When monoclinic Au1 Ru1 Sr2 Zn6 (space group C2/m) is calculated with r2SCAN+SOC (remark: doubtful: it includes the strain energy of another functional's geometry), the heat of formation is -0.2 eV/atom. When V2WAl (space group P42/mmc) is calculated with PET-OMat-S (machine-learned potential), the single-crystal elastic constant C44 is 59.39 GPa, the Poisson's ratio (Hill) is 0.311, the polycrystalline longitudinal sound velocity is 5.606 km/s, the polycrystalline shear wave velocity is 2.935 km/s and the θD from the mean sound velocity is 400.5 K. We ran PET-MAD-S 1.6 (machine-learned potential) on ZnAl2GeN4 (space group I-42m) and found that its B0 is 194 GPa. We ran PBEsol+SOC on tetragonal Cl1 Eu1 F1 (space group P4/nmm) (uniaxially strained by +2% along [001]) (remark: doubtful: the gap is so narrow that the bands may be inverted) and found that its CBM effective mass is 1.10 m_0. When Zr2Ta2Se7Te (space group Pm) is calculated with r2SCAN+D3(BJ), the DOS within ~0.4 eV of EF is 0.394 states/eV per atom. We ran rVV10 on trigonal S2 Se2 Ti1 W1 (space group P-3m1) (remark: without LO-TO splitting) and found that its highest Γ-point phonon frequency is 383 cm-1. When orthorhombic ordered Sn0.75Ge0.25Te (space group Cmmm) is calculated with TPSSh (remark: doubtful: it includes the strain energy of another functional's geometry), the ΔE relative to the P2/c configuration is -5.721 meV/atom. We ran HSE06 on rhombohedral As4 In7 P1 Sb2 (space group R3m) and found that its heat of formation is -0.3 eV/atom. We ran r2SCAN+D3(BJ) on triclinic C3H6Cl6Si3 (space group P-1) (remark: doubtful) and found that its CBM effective mass is 2.78 m_0. When orthorhombic P1 Ru6 Sn5 (space group Immm) is calculated with HSE06, the cell volume per atom is 16 Å³ per atom. We ran PBEsol on monoclinic C1 Ge1 Si4 Sn2 (space group Pm) (3 GPa) and found that its cell volume per atom is 20 Å³ per atom. When tetragonal Cs1 Hg1 Li1 Te2 (space group I-4m2) is calculated with PET-MAD-S 1.6 (machine-learned potential), the B0 is 19 GPa. When monoclinic As2 O9 S2 (space group P2_1/c) (1 GPa) is calculated with rVV10, the CBM effective mass is 1.29 m_0. When monoclinic Hf1 Sn2 Te6 (space group C2/m) is calculated with rev-vdW-DF2, the cell volume per atom is 31 Å³ per atom. We ran MACE-MPA-0 (machine-learned potential) on HfSi4C5 (space group R3m) and found that its heat of formation is -0.1 eV/atom. When hexagonal Ga2 Mo1 (space group P6_222) is calculated with PBEsol, the DOS within ~0.4 eV of EF is 0.479 states/eV per atom. When orthorhombic Co1 Ni1 Ru1 V1 (space group Pmmm) is calculated with PBEsol, the DOS within ~0.2 eV of EF is 0.942 states/eV per atom, the average electron speed at the Fermi level is 2.804 10⁵ m/s, the spin polarization P close to the Fermi level is 5.40 %, the largest single-site spin moment (m_max) is 0.577 Bohr magnetons, the spin-orbit-induced magnetic anisotropy energy (positive for an easy axis) is -0.005 meV/atom and the K_MCA (> 0 for an easy axis) is -0.072 MJ/m³. When triclinic Cd1 Co2 Mg2 O5 (space group P1) is calculated with PBE+U, the largest single-site spin moment (m_max) is 2.690 Bohr magnetons. We ran HSE06 on orthorhombic Au2 Ge1 O4 Pb1 (space group I222) and found that its computed smallest direct gap is 2.529 eV. When monoclinic Co2 Pt1 (space group Cm) is calculated with SevenNet-0 (machine-learned potential), the cell volume per atom is 13 Å³ per atom. When tetragonal Ga2 Pt1 Si1 Sr1 (space group I4mm) (7.5 GPa) is calculated with PET-MAD-S 1.6 (machine-learned potential), the cell volume per atom is 18 Å³ per atom. When trigonal O9 Pb3 Sn2 Ta1 (space group P-3m1) is calculated with r2SCAN, the DOS within ~0.4 eV of EF is 0.268 states/eV per atom. We ran r2SCAN on tetragonal Ag2 Be1 Se4 Sn1 (space group I-42m) (+1% equibiaxial strain in (001)) and found that its unit-cell parameter a is 5.610 Å, its c is 12.54 Å, its density ρ is 5.546 g cm⁻³, its mean distance to the closest neighbouring atom is 2.407 Å, its smallest first-neighbour distance of tin is 2.584 Å and its longest Sn–X distance (X = first-shell neighbor) is 2.584 Å. When Re2GaC (space group P-6m2) is calculated with r2SCAN-L (remark: doubtful: it includes the strain energy of another functional's geometry), the relative energy E_rel (reference: P63/mmc structure) is -153.9 meV/atom.